According to r²SCAN+SOC, hole-type charge carriers in LiMnO4·3H2O [P63mc, hexagonal] (remark: The holes are so heavy that they may hop rather than move in bands, which the calculation assumes) has a thermoelectric power (TEP) at 600 K with doping of 1e+18 per cubic centimetre of 885 μV K⁻¹, a thermoelectric power (TEP) at 600 K with doping of 1e+19 per cubic centimetre of 687 μV K⁻¹, a thermoelectric power (TEP) at 600 K with doping of 1e+20 per cubic centimetre of 488 μV K⁻¹ and a thermoelectric power (TEP) at 600 K with doping of 1e+21 per cubic centimetre of 287 μV K⁻¹.
As measured, Gd2O3 (Ia-3) has a static permittivity of 10. At the r²SCAN and HSE06 level, Gd2O3 [R-3c] shows an εs of 16.8.
According to r2SCAN, ScNi [Pm-3m] has a free-carrier plasma frequency of 6.6 eV, a Fermi-surface rms of the electron group velocity of 0.63 ×10⁶ m/s, a total DOS at the Fermi level (both spins) of 0.65 per eV per atom, an EPC constant λ of 0.27, a transport EPC parameter of 0.32 and a phonon energy at which the cumulative transport electron-phonon coupling reaches half its total of 14 meV.
According to r2SCAN, PdYAs [Pnma, orthorhombic] has a square root of the a-axis mean-square displacement of As at 298 K of 0.078 Å, a root-mean-square displacement of arsenic atoms along b at 298 K of 0.072 Å and a root-mean-square displacement of arsenic along the c axis at 298 K of 0.078 Å.
According to HSE06+SOC, electrons in Sr2Sn [Pnma] has a highest power factor normalised by the relaxation time at 300 K with a Seebeck coefficient of magnitude no less than 100 microvolts per K of 3.4 ×10¹⁰ W/(m K² s).
According to r²SCAN+U, VSrF6 [P-1, triclinic] has an average phonon frequency of the Sr atoms of 101 cm-1, an average phonon frequency of the V atoms of 372 cm-1 and an average phonon frequency of the F atoms of 293 cm-1.
At the r2SCAN level, CaAgC2O6 [C2/c, monoclinic] (remark: has imaginary modes; without LO-TO splitting) shows a highest-frequency Γ mode without LO–TO splitting of 1494 cm-1.
At the r²SCAN+rVV10 level, GaBa2SbS5 [Pnma, orthorhombic] (at 600 K) shows a heat-carrier mean free path (median) of 15 nm, a median vg (heat carriers) of 2.0 km/s and a median τ of heat-carrying phonons of 6.2 ps.